Relaxed structures from a DFT study of interstitial Be at the threading mixed (a+c) dislocation in AlN (P63mc)

They can include metastable forms and reference structures, such as a clean host or a free molecule. Learned potentials proposed many of the starting structures, and made any amorphous part.

The defect in the dipole's cell (Al336BeN336), relaxed in r2SCAN:
673
Lattice="18.421 -18.8895 1.8583 18.7425 18.8895 -2.6399 0 0 9.9566" pbc="T T T"
N 13.52 11.814 -1.68
N 22.899 11.656 -1.534
Al 27.486 7.235 -1.412
N 19.836 11.7 -1.4
N 16.7 11.763 -1.423
Al 25.939 9.854 -1.267
N 21.574 14.376 -1.255
N 15.304 14.563 -1.257
N 18.495 14.422 -1.199
Al 26.064 4.58 -1.058
Al 24.433 7.209 -1.083
Al 13.493 9.951 -1.144
Al 15.109 7.209 -0.994
Al 22.877 9.872 -0.993
Al 24.466 12.521 -1.009
Al 23.029 4.523 -0.854
Al 18.257 7.218 -0.879
Al 21.366 7.203 -0.909
Al 16.652 9.93 -0.919
Al 19.789 9.896 -0.876
Al 15.134 12.701 -0.876
N 20.404 17.101 -0.94
N 17.325 17.169 -0.901
Al 27.884 2.026 -0.797
Al 16.83 4.518 -0.8
Al 19.952 4.521 -0.776
Al 18.31 12.605 -0.753
Al 21.414 12.57 -0.801
Al 31.393 1.223 -0.658
Al 24.825 1.861 -0.703
Al 34.484 0.978 -0.61
Al 18.669 1.822 -0.59
Al 21.752 1.823 -0.622
Al 29.542 -0.506 -0.544
Al 17.005 15.348 -0.532
Al 20.096 15.287 -0.539
Al 26.587 -0.767 -0.449
N 31.874 4.673 -0.298
Al 18.926 18.016 -0.228
Al 9.441 0.454 -0.067
Al 33.41 3.695 -0.08
N 7.096 4.415 -0.01
Al 6.555 0.779 0.066
Al 3.498 0.868 0.083
Al 13.175 -3.683 0.233
N 28.984 4.641 0.323
N 8.836 7.101 0.3
Al 5.431 3.538 0.397
Al 30.284 -6.17 0.507
N 10.376 4.271 0.481
N 27.438 7.249 0.468
N 10.409 9.923 0.453
N 8.722 -4.67 0.639
Al 8.621 3.434 0.607
N 25.9 9.88 0.617
Al 11.767 -6.376 0.709
Al 30.554 3.871 0.733
Al 7.195 6.209 0.7
N 11.966 7.118 0.655
N 7.175 -7.278 0.797
N 26.05 4.56 0.823
N 24.414 7.211 0.804
N 13.538 9.934 0.775
Al 29.018 6.399 0.883
N 15.129 7.19 0.919
N 22.854 9.887 0.899
N 24.419 12.559 0.878
Al 10.256 -9.024 0.977
Al 10.275 -3.877 1.003
N 32.685 -1.523 1.009
N 13.676 4.413 0.964
N 23.038 4.511 1.039
Al 10.363 6.126 1.042
N 18.269 7.209 1.025
N 21.365 7.201 0.986
Al 27.473 9.005 1.041
N 16.671 9.923 0.988
N 19.785 9.902 1.024
N 15.187 12.699 1.044
N 27.933 1.957 1.089
N 16.851 4.496 1.108
N 19.969 4.507 1.124
N 21.386 12.596 1.096
Al 8.747 -6.418 1.207
N 5.83 -4.578 1.179
Be 29.93 -3.744 1.245
N 31.419 1.394 1.237
N 24.852 1.835 1.197
Al 11.94 8.974 1.196
N 18.309 12.621 1.151
N 29.549 -0.519 1.328
N 34.509 1.06 1.295
N 12.498 1.613 1.328
N 15.6 1.765 1.309
N 18.692 1.803 1.312
N 21.776 1.805 1.278
Al 25.982 6.346 1.303
N 26.61 -0.794 1.443
Al 27.621 3.746 1.375
Al 13.556 6.258 1.421
Al 24.412 8.983 1.374
Al 13.561 11.745 1.389
N 20.076 15.325 1.36
N 17.053 15.373 1.374
Al 32.399 -3.279 1.497
N 7.799 -1.97 1.506
N 20.502 -0.905 1.509
N 23.571 -0.893 1.475
Al 12.157 3.441 1.54
Al 22.927 6.306 1.541
Al 15.087 9.012 1.477
N 28.38 -3.344 1.622
N 4.735 -1.836 1.623
N 11.317 -1.332 1.633
N 14.345 -0.994 1.631
N 17.425 -0.917 1.557
Al 24.608 3.639 1.625
Al 16.715 6.313 1.602
Al 19.839 6.311 1.636
Al 18.229 9.009 1.599
Al 21.338 8.987 1.564
Al 22.921 11.648 1.555
Al 16.717 11.715 1.636
N 22.323 -14.389 1.72
N 19.205 -14.342 1.74
Al 7.391 -3.751 1.738
N 19.222 -3.613 1.736
N 22.304 -3.615 1.7
N 25.399 -3.583 1.733
Al 34.306 -0.757 1.682
Al 15.317 3.584 1.715
Al 21.543 3.613 1.74
Al 19.846 11.679 1.679
N 18.897 18.06 1.67
Al 31.31 -0.504 1.784
N 9.414 0.486 1.796
Al 26.455 1.021 1.846
Al 18.446 3.614 1.77
N 33.384 3.787 1.793
Al 21.581 14.352 1.831
N 16.149 -14.277 1.897
N 20.929 -11.689 1.872
N 24.078 -11.737 1.927
N 22.543 -9.023 1.92
N 20.927 -6.319 1.855
N 24.05 -6.322 1.876
N 16.163 -3.634 1.856
Al 23.358 0.923 1.908
Al 29.574 1.39 1.901
Al 18.535 14.389 1.885
Al 15.509 14.451 1.887
Al 18.84 -17.979 1.979
N 17.832 -11.649 1.975
N 19.424 -8.995 1.951
N 25.692 -9.026 2.036
N 17.835 -6.31 1.951
N 27.217 -6.242 2.036
Al 4.408 -3.645 2
N 6.564 0.819 1.956
Al 14.123 0.835 2.007
N 3.518 0.897 1.981
Al 17.189 0.899 1.982
Al 20.27 0.908 1.957
N 16.339 -8.982 2.128
N 13.149 -3.759 2.099
Al 25.158 -1.752 2.135
Al 28.227 -1.583 2.092
Al 33.036 2.007 2.057
Al 20.397 17.074 2.14
Al 20.731 -15.298 2.228
N 14.768 -11.611 2.25
N 14.775 -6.343 2.181
Al 19.001 -1.802 2.192
Al 22.077 -1.798 2.152
Al 11.173 0.523 2.179
Al 17.341 17.131 2.178
Al 17.661 -15.261 2.312
Al 15.938 -1.824 2.275
Al 9.488 -1.487 2.338
Al 6.351 -1.017 2.292
N 5.455 3.573 2.304
Al 22.472 -12.617 2.426
N 13.266 -8.976 2.448
Al 17.727 -4.508 2.442
Al 20.789 -4.509 2.354
Al 23.889 -4.499 2.355
Al 27.061 -4.383 2.43
Al 12.895 -1.97 2.394
Al 3.256 -0.924 2.36
Al 19.371 -12.583 2.456
Al 20.978 -9.905 2.504
Al 24.102 -9.929 2.542
Al 19.397 -7.203 2.512
Al 22.497 -7.214 2.469
N 30.456 -6.147 2.492
N 8.639 3.44 2.498
N 30.413 3.714 2.504
Al 16.316 -12.541 2.647
Al 17.897 -9.882 2.616
Al 25.645 -7.187 2.555
N 11.716 -6.345 2.588
Al 14.713 -4.554 2.649
N 7.222 6.225 2.609
N 11.727 -11.601 2.667
Al 27.245 -9.943 2.74
Al 16.34 -7.206 2.687
Al 8.195 1.596 2.657
Al 5.116 1.743 2.67
Al 2.036 1.803 2.682
Al 28.818 -7.104 2.849
N 10.149 -3.66 2.773
Al 31.957 4.611 2.816
N 28.956 6.364 2.764
Al 14.839 -9.858 2.88
N 10.207 -8.999 2.858
N 27.425 8.98 2.924
Al 13.296 -12.487 3.041
Al 13.295 -7.212 3.009
N 10.418 6.125 2.964
N 8.692 -6.364 3.086
Al 11.705 -4.557 3.104
Al 7.099 4.376 3.052
N 11.979 8.959 3.113
N 27.524 3.664 3.243
N 25.93 6.31 3.19
Al 11.789 -9.858 3.266
Al 30.951 -4.366 3.251
N 13.585 6.243 3.332
N 24.374 8.966 3.263
N 13.577 11.774 3.304
N 32.551 -3.33 3.358
N 12.14 3.451 3.433
Al 29.084 4.62 3.439
N 22.889 6.281 3.435
Al 8.805 7.087 3.358
N 15.105 9.014 3.388
N 22.902 11.655 3.444
Al 10.265 -7.252 3.452
N 24.55 3.592 3.517
N 16.713 6.3 3.508
N 19.817 6.294 3.536
N 18.229 9.008 3.502
N 21.318 8.981 3.459
Al 10.377 9.902 3.507
N 16.732 11.731 3.545
N 7.294 -3.665 3.603
N 34.304 -0.721 3.572
N 15.297 3.563 3.622
N 21.499 3.581 3.639
Al 10.415 4.296 3.564
Al 27.485 7.235 3.567
N 19.845 11.694 3.578
N 31.339 -0.547 3.652
N 26.428 0.95 3.75
N 18.414 3.589 3.673
Al 11.948 7.124 3.715
Al 25.939 9.854 3.711
N 21.581 14.374 3.726
Al 8.845 -4.628 3.756
N 23.318 0.882 3.809
N 29.541 1.3 3.791
Al 13.507 9.929 3.847
N 18.515 14.415 3.79
N 15.417 14.465 3.774
N 18.861 -17.944 3.88
Al 7.226 -7.261 3.894
N 4.35 -3.598 3.891
N 14.097 0.8 3.902
N 17.155 0.865 3.881
N 20.231 0.874 3.857
N 33.031 2.047 3.941
Al 26.067 4.576 3.923
Al 24.435 7.207 3.895
N 25.151 -1.798 4.036
N 28.268 -1.72 4.009
Al 13.652 4.454 4.025
Al 15.114 7.2 3.988
Al 22.879 9.871 3.986
Al 24.468 12.521 3.97
N 20.408 17.098 4.042
N 20.749 -15.269 4.13
N 18.964 -1.836 4.09
N 22.05 -1.832 4.052
Al 32.737 -1.591 4.098
N 11.155 0.553 4.053
Al 23.033 4.519 4.125
Al 18.262 7.211 4.101
Al 21.368 7.201 4.069
Al 16.666 9.912 4.063
Al 19.794 9.892 4.104
Al 15.175 12.631 4.125
N 17.33 17.149 4.083
N 17.669 -15.22 4.207
N 15.898 -1.864 4.171
N 9.432 -1.381 4.24
N 6.297 -0.962 4.194
Al 27.896 2.018 4.191
Al 16.832 4.515 4.179
Al 19.955 4.518 4.203
Al 18.32 12.596 4.227
Al 21.418 12.569 4.179
N 22.484 -12.595 4.328
Al 5.852 -4.601 4.277
N 17.686 -4.537 4.334
N 20.767 -4.532 4.252
N 23.896 -4.524 4.259
N 12.877 -2.025 4.273
N 3.209 -0.876 4.26
Al 31.41 1.231 4.334
Al 24.84 1.849 4.278
N 19.37 -12.561 4.352
N 20.972 -9.897 4.404
N 24.111 -9.926 4.449
N 19.372 -7.211 4.408
N 22.488 -7.222 4.374
N 27.125 -4.442 4.371
Al 29.593 -0.528 4.419
Al 34.515 1.004 4.381
Al 12.5 1.679 4.399
Al 15.585 1.794 4.384
Al 18.674 1.82 4.389
Al 21.76 1.82 4.356
Al 20.1 15.284 4.446
N 16.299 -12.513 4.534
N 17.875 -9.874 4.508
N 25.651 -7.208 4.468
N 14.651 -4.59 4.532
Al 26.658 -0.816 4.526
N 8.146 1.66 4.548
Al 17.013 15.328 4.477
Al 17.379 -17.027 4.604
N 16.296 -7.218 4.576
Al 7.749 -2.045 4.606
Al 17.413 -0.893 4.635
Al 20.491 -0.888 4.587
Al 23.574 -0.878 4.555
N 1.996 1.846 4.581
N 5.077 1.79 4.569
N 27.271 -9.958 4.654
Al 4.713 -1.868 4.702
Al 11.29 -1.212 4.729
Al 14.334 -0.952 4.707
N 31.875 4.681 4.681
Al 19.246 -14.37 4.822
Al 22.345 -14.416 4.793
N 14.799 -9.863 4.765
N 28.84 -7.145 4.76
Al 19.217 -3.596 4.815
Al 22.306 -3.599 4.771
Al 25.437 -3.563 4.786
Al 18.921 18.01 4.751
N 13.25 -12.499 4.919
N 13.237 -7.239 4.893
Al 20.923 -6.306 4.933
Al 24.039 -6.308 4.95
Al 16.166 -3.608 4.941
Al 9.443 0.453 4.911
Al 33.412 3.707 4.899
Al 16.211 -14.309 4.991
Al 20.945 -11.699 4.95
Al 24.072 -11.748 4.995
Al 19.437 -8.991 5.033
Al 22.539 -9.018 4.994
Al 17.842 -6.297 5.035
N 11.619 -4.637 4.972
N 30.467 -4.31 5.037
Al 28.67 -3.488 5.019
Al 6.559 0.779 5.045
N 7.096 4.413 4.967
Al 17.868 -11.66 5.062
N 11.74 -9.879 5.147
Al 25.67 -9.027 5.101
Al 27.189 -6.258 5.1
Al 3.506 0.869 5.062
Al 16.368 -8.979 5.217
Al 13.177 -3.683 5.211
Al 14.823 -11.63 5.343
N 10.206 -7.282 5.332
Al 14.797 -6.323 5.275
N 28.972 4.648 5.3
N 8.832 7.093 5.275
Al 5.432 3.537 5.375
N 27.435 7.252 5.446
N 10.399 9.897 5.42
Al 13.31 -8.987 5.543
Al 30.374 -6.179 5.537
N 10.376 4.269 5.459
N 8.723 -4.67 5.617
Al 8.622 3.432 5.584
N 11.965 7.114 5.633
N 25.897 9.882 5.596
Al 11.767 -6.375 5.688
Al 30.546 3.898 5.708
Al 7.192 6.204 5.677
Al 11.785 -11.626 5.766
N 7.176 -7.278 5.775
N 26.051 4.558 5.803
N 24.413 7.211 5.782
N 13.521 9.937 5.762
N 13.676 4.412 5.942
Al 29.013 6.405 5.864
N 15.127 7.193 5.9
N 22.852 9.889 5.878
N 24.415 12.561 5.857
Al 10.256 -9.023 5.955
Al 10.276 -3.876 5.982
N 32.676 -1.58 5.981
N 23.039 4.509 6.017
Al 10.361 6.122 6.02
N 18.269 7.21 6.004
N 21.364 7.202 5.965
Al 27.471 9.007 6.02
N 16.667 9.926 5.97
N 19.781 9.906 6.003
N 15.154 12.657 6.027
Al 32.311 -3.42 6.13
N 27.939 1.948 6.075
N 16.851 4.497 6.087
N 19.97 4.508 6.103
N 18.29 12.619 6.129
N 21.377 12.597 6.075
Al 8.748 -6.417 6.186
N 5.833 -4.578 6.158
N 31.432 1.351 6.23
N 24.859 1.827 6.175
Al 11.932 8.967 6.178
N 29.563 -0.563 6.296
N 34.512 1.032 6.286
N 12.498 1.613 6.306
N 15.6 1.765 6.287
N 18.693 1.803 6.291
N 21.779 1.804 6.256
Al 25.981 6.345 6.281
N 20.029 15.321 6.344
N 26.641 -0.834 6.415
Al 27.62 3.74 6.357
Al 13.555 6.258 6.4
Al 24.41 8.984 6.353
Al 13.51 11.775 6.361
N 16.916 15.355 6.37
N 17.347 -16.983 6.503
N 7.8 -1.971 6.485
N 17.427 -0.916 6.535
N 20.506 -0.904 6.486
N 23.582 -0.896 6.453
Al 12.157 3.441 6.518
Al 22.927 6.306 6.519
Al 15.078 9.021 6.454
Al 21.334 8.989 6.542
Al 22.915 11.651 6.534
N 4.737 -1.837 6.603
N 11.318 -1.332 6.612
N 14.346 -0.994 6.609
Al 24.61 3.634 6.602
Al 16.714 6.315 6.581
Al 19.838 6.312 6.614
Al 18.224 9.013 6.578
Al 16.695 11.727 6.625
N 18.861 18.05 6.647
N 22.325 -14.389 6.697
N 19.21 -14.338 6.718
Al 7.392 -3.751 6.717
N 19.225 -3.612 6.713
N 22.311 -3.615 6.672
N 25.42 -3.591 6.683
Al 34.286 -0.798 6.661
Al 15.317 3.584 6.694
Al 18.446 3.615 6.748
Al 21.544 3.613 6.718
Al 19.834 11.686 6.657
N 20.927 -6.319 6.833
N 16.164 -3.633 6.833
Al 31.317 -0.539 6.77
N 9.414 0.486 6.773
Al 26.461 0.997 6.813
N 33.387 3.777 6.769
Al 21.554 14.355 6.808
Al 15.238 14.462 6.755
N 16.153 -14.271 6.877
N 20.93 -11.688 6.85
N 24.076 -11.741 6.904
N 19.425 -8.994 6.929
N 22.541 -9.024 6.897
N 17.835 -6.309 6.929
N 24.05 -6.326 6.856
N 28.593 -3.49 6.931
N 6.565 0.818 6.934
Al 20.271 0.908 6.934
Al 23.36 0.92 6.885
Al 29.577 1.359 6.868
Al 18.456 14.391 6.858
Al 18.855 -17.973 6.958
N 17.833 -11.647 6.954
N 25.684 -9.039 7.011
N 27.197 -6.293 7.004
Al 4.41 -3.645 6.981
Al 14.123 0.835 6.985
N 3.52 0.896 6.96
Al 17.189 0.899 6.96
Al 33.038 1.994 7.03
N 16.34 -8.981 7.106
N 13.149 -3.759 7.077
Al 22.079 -1.798 7.126
Al 25.165 -1.763 7.106
Al 28.252 -1.623 7.088
Al 20.372 17.074 7.115
Al 20.735 -15.296 7.207
N 14.768 -11.608 7.228
N 14.775 -6.343 7.159
Al 19.003 -1.801 7.169
Al 11.173 0.523 7.157
Al 17.288 17.121 7.152
Al 17.668 -15.253 7.293
Al 20.79 -4.508 7.329
Al 23.889 -4.5 7.323
Al 15.938 -1.824 7.253
Al 9.488 -1.486 7.317
Al 6.351 -1.018 7.271
Al 3.255 -0.925 7.34
N 5.454 3.571 7.283
Al 19.372 -12.581 7.435
Al 22.471 -12.619 7.404
N 13.266 -8.975 7.426
Al 22.493 -7.216 7.449
N 30.391 -6.19 7.431
Al 17.728 -4.507 7.419
Al 27.005 -4.449 7.39
Al 12.896 -1.969 7.373
Al 20.977 -9.905 7.483
Al 24.096 -9.935 7.52
Al 19.396 -7.202 7.49
Al 25.627 -7.209 7.541
N 8.639 3.439 7.476
N 30.417 3.714 7.473
Al 16.317 -12.537 7.626
N 11.725 -11.599 7.646
Al 17.897 -9.881 7.595
N 11.715 -6.344 7.566
Al 14.713 -4.553 7.627
Al 8.195 1.595 7.635
Al 5.116 1.742 7.649
N 7.219 6.22 7.586
Al 27.237 -9.957 7.715
Al 16.34 -7.204 7.665
Al 2.035 1.8 7.661
N 28.957 6.363 7.744
N 10.205 -8.997 7.836
Al 28.777 -7.147 7.814
N 10.147 -3.66 7.753
Al 31.962 4.605 7.793
Al 14.839 -9.856 7.858
N 10.416 6.123 7.943
N 27.424 8.981 7.903
Al 13.297 -12.48 8.02
Al 13.295 -7.211 7.988
Al 30.324 -4.34 7.96
N 32.113 -3.484 8.019
Al 7.099 4.374 8.031
N 8.69 -6.362 8.065
Al 11.704 -4.557 8.083
N 11.968 8.96 8.095
Al 11.788 -9.856 8.244
N 27.523 3.673 8.221
N 25.928 6.313 8.167
N 24.372 8.968 8.241
N 13.583 6.246 8.31
Al 8.801 7.081 8.338
Al 10.264 -7.25 8.431
N 12.139 3.451 8.411
Al 29.09 4.618 8.418
N 22.887 6.284 8.413
N 15.093 9.029 8.364
N 21.315 8.985 8.438
N 34.217 -0.781 8.548
N 24.545 3.599 8.493
Al 10.415 4.295 8.543
N 16.709 6.305 8.485
N 19.813 6.298 8.514
N 18.219 9.019 8.481
Al 10.358 9.891 8.491
N 7.287 -3.665 8.582
N 31.282 -0.569 8.645
N 15.296 3.564 8.6
N 21.496 3.584 8.617
Al 8.84 -4.627 8.736
N 26.403 0.97 8.715
N 18.412 3.591 8.651
Al 11.946 7.126 8.694
N 20.225 0.876 8.835
N 23.307 0.887 8.787
N 29.524 1.304 8.756
N 18.864 -17.949 8.859
Al 7.222 -7.259 8.873
N 4.333 -3.598 8.871
N 14.095 0.8 8.88
N 17.152 0.866 8.859
N 33.017 2.036 8.91
N 22.029 -1.831 9.027
N 25.11 -1.795 9.011
Al 32.616 -1.694 9.047
N 28.169 -1.629 8.965
N 11.153 0.553 9.032
Al 13.652 4.455 9.003
N 20.749 -15.271 9.109
N 15.894 -1.864 9.149
N 18.956 -1.835 9.067
N 17.669 -15.227 9.188
N 20.742 -4.535 9.228
N 23.822 -4.53 9.228
N 9.428 -1.38 9.218
N 6.29 -0.963 9.173
N 3.194 -0.878 9.239
N 19.369 -12.564 9.331
N 22.482 -12.598 9.307
Al 5.841 -4.599 9.256
N 17.678 -4.538 9.312
N 26.86 -4.498 9.27
N 12.875 -2.025 9.251
N 20.968 -9.9 9.382
N 24.104 -9.934 9.428
N 19.366 -7.214 9.386
N 22.474 -7.229 9.351
Al 12.499 1.679 9.377
Al 15.583 1.795 9.362
N 16.299 -12.517 9.512
N 17.873 -9.876 9.487
N 25.623 -7.229 9.453
N 14.648 -4.59 9.511
Al 23.545 -0.871 9.533
N 8.143 1.66 9.526
N 5.072 1.79 9.547
Al 17.378 -17.037 9.584
N 27.259 -9.973 9.632
N 16.294 -7.22 9.554
Al 7.744 -2.044 9.585
Al 17.408 -0.892 9.613
Al 20.479 -0.886 9.565
N 1.986 1.843 9.56
N 14.798 -9.864 9.744
N 28.78 -7.19 9.731
N 29.878 -4.426 9.734
Al 28.27 -3.409 9.705
Al 4.702 -1.868 9.68
Al 11.288 -1.212 9.707
Al 14.331 -0.952 9.686
Al 19.246 -14.373 9.801
Al 22.345 -14.419 9.772
Al 19.204 -3.596 9.794
Al 22.266 -3.598 9.753
Al 25.32 -3.565 9.781
N 13.251 -12.502 9.897
Al 20.943 -11.702 9.929
N 13.236 -7.24 9.871
Al 20.915 -6.307 9.911
Al 24.02 -6.311 9.925
Al 16.161 -3.608 9.92
Al 16.211 -14.314 9.968
Al 24.07 -11.752 9.974
Al 17.868 -11.662 10.04
Al 19.434 -8.993 10.011
Al 22.534 -9.023 9.972
Al 17.839 -6.298 10.013
N 11.618 -4.637 9.95
N 11.74 -9.88 10.125
Al 25.662 -9.036 10.081
Al 27.147 -6.251 10.075
Al 16.367 -8.981 10.196
Al 14.823 -11.632 10.322
N 10.205 -7.282 10.31
Al 14.795 -6.323 10.254
Al 13.31 -8.988 10.521
Al 11.787 -11.628 10.745
N 17.327 -17 11.479
